We ran r2SCAN on triclinic Os2Sm3O10 (P-1) and found that its minimum Os–O interatomic distance is 1.87 Å and its minimum Sm–O interatomic distance is 2.32 Å.

When tetragonal Ir2NiCo (I-4m2) is calculated with r2SCAN, the minimum Co–Ir interatomic distance is 2.59 Å and the minimum Ni–Ir interatomic distance is 2.59 Å.